We ran r2SCAN on the (101) surface of Ag6SiO4(SO4) (I41/amd) (ending in O over 2 Ag, 2 O and SiO and, on the other side, ending in O over Ag) and found that its γ_avg is 0.57 J/m2 and its mean direction-averaged surface stress (tensile positive) is 1.1 N/m. When the (11-20) face of Sr3Ga3Ge2NbO14 (P321) (top layer 2 Sr, then 2 O and, on the other side, top layer Ga, then 2 O) is calculated with r2SCAN, the γ_avg is 1.38 J/m2 and the mean direction-averaged surface stress (tensile positive) is -0.3 N/m. We ran r2SCAN on the (111) face of CsCl-type MnRh (top layer Rh, then Mn and, on the other side, top layer Mn, then Rh) and found that its γ_avg is 2.34 J/m2 and its mean direction-averaged surface stress (tensile positive) is 1.5 N/m. We ran r2SCAN+rVV10 on the (110) face of Ag3AsSe4 (I-42m) (top layer Se, then 2 Ag and, on the other side, top layer AgAsSe2, then Se) and found that its γ_avg is 0.42 J/m2 and its mean direction-averaged surface stress (tensile positive) is 1.1 N/m.